With ωB97M(2) with measured sublimation enthalpies, we obtain for the reaction 2/3 Al(CH3)3(g) + MoI4(g) → Mo(s) + 2/3 AlI3(g) + 2 CH3I(g) (remark: the same calculation in ωB97M-V missed its lab check) a reaction enthalpy at 298 K of -1.33 eV. Calculations on the reaction Ta(N(CH3)2)5(g) + 2/3 Si3H8(g) → TaSi2(s) + 5 CH3NCH2(g) + 31/6 H2(g) with ωB97M-V with measured sublimation enthalpies and rev-vdW-DF2's formation energy of the solid (remark: this method missed its lab check) yield a reaction enthalpy at 298 K of 4.17 eV. With ωB97M(2) with measured sublimation enthalpies, we obtain for the reaction Rh(hfac)(CO)2(g) + 7/4 O2(g) → Rh(s) + 5/2 CF2O(g) + 1/2 CO2(g) + 4 CO(g) + HF(g) (hfac: hexafluoroacetylacetonate) (remark: the same calculation in ωB97M-V missed its lab check) a reaction enthalpy at 298 K of -5.45 eV. With CCSD(T) with measured sublimation enthalpies, we obtain for the reaction Ir(MeCp)(cod)(g) + 4/11 (CH3)3CNH2(g) → Ir(s) + 1.886 cod(g) + 4/11 HCN(g) (cod: 1,5-cyclooctadiene) a reaction enthalpy at 298 K of 1.29 eV. With ωB97M-V with measured sublimation enthalpies, we obtain for the reaction Ru(CH2CHCHCH2)(PhEt)(g) + 2 N2H4(g) → Ru(s) + PhEt(g) + 4 HCN(g) + 5 H2(g) (PhEt: ethylbenzene) (remark: this method missed its lab check) a reaction enthalpy at 298 K of 1.78 eV. Calculations on the reaction TiF4(g) + 3 SiH3CH3(g) → TiSi2(s) + SiF4(g) + 3 H2(g) + 3 CH4(g) with ωB97M(2) with measured sublimation enthalpies and rev-vdW-DF2's formation energy of the solid (remark: the same calculation in ωB97M-V missed its lab check) yield a reaction enthalpy at 298 K of -2.86 eV. With ωB97M(2) with measured sublimation enthalpies and rev-vdW-DF2's formation energy of the solid, we obtain for the reaction Nb(N(CH3)2)5(g) + 4 SiH3Cl(g) → NbSi2(s) + 5 CH3NCH2(g) + 2 SiCl2(g) + 17/2 H2(g) (remark: the same calculation in ωB97M-V missed its lab check) a reaction enthalpy at 298 K of 6.46 eV. With CCSD(T) with measured sublimation enthalpies and rev-vdW-DF2's formation energy of the solid, we obtain for the gas-to-solid reaction forming one MoSi2(s) from MoF5(g) and 13/4 SiH3Cl(g), with 5/4 SiF4(g), 13/4 H2(g) and 13/4 HCl(g) as by-products a reaction enthalpy at 298 K of -7.52 eV. With ωB97M-V with measured sublimation enthalpies and rev-vdW-DF2's formation energy of the solid, we obtain for the reaction Ni(iPr-dad)2(g) + 4 SiH3Cl(g) → NiSi2(s) + 4 CH3C(CH2)NH2(g) + 2 SiCl2(g) + 2 C2H4(g) + 4 H2(g) (iPr-dad: 1,4-diisopropyl-1,4-diazabutadiene) (remark: this method missed its lab check) a reaction enthalpy at 298 K of 2.48 eV. Calculations on the reaction Cu(P(CH3)3)Cp(g) → Cu(s) + P(CH3)3(g) + 5/2 C2H2(g) with ωB97M-V with measured sublimation enthalpies (remark: this method missed its lab check) yield a reaction enthalpy at 298 K of 4.51 eV. Calculations on the reaction Ti(C6H6)2(g) + Al(C2H5)3(g) → TiAl(s) + 3/2 C6H6(g) + 9/2 C2H4(g) with ωB97M-V with measured sublimation enthalpies and rev-vdW-DF2's formation energy of the solid (remark: this method missed its lab check) yield a reaction enthalpy at 298 K of 1.26 eV. Calculations on the reaction Ta(CH3O)5(g) + 4 [AlCl3]2(g) + 7 H2(g) → Al3Ta(s) + 5 Al(CH3O)Cl2(g) + 14 HCl(g) with ωB97M(2) with measured sublimation enthalpies and rev-vdW-DF2's formation energy of the solid (remark: the same calculation in ωB97M-V missed its lab check) yield a reaction enthalpy at 298 K of 18.17 eV.